Simulation summary

Compound, System, Functional, Calculated E_gap (HOMO-LUMO) [eV], net spin magnetic moment per cell [Bohr magnetons], Largest local magnetic moment (spin contribution) [Bohr magnetons]
thortveitite-type indium pyrosilicate, "N_O (site 2 of 3), dopant: N, 7.14%", HSE06@PBE, 2.318, 1, 0.263